First-principles data

We ran r²SCAN+rVV10 on Cs<sub>3</sub>Pr<sub>2</sub>PmS<sub>6</sub> (C2/m, No. 12) and found that its hole mass (along b) is 0.80 m_e, its hole mass (along a) is 0.81 m_e and its hole mass (normal to the ab plane) is 3.9 m_e.
We ran DFT-HSE06 on Tm<sub>3</sub>CuO<sub>6</sub> (P-1, No. 2) (remark: 4f levels left out) and found that its calculated least direct gap is 2.45 eV.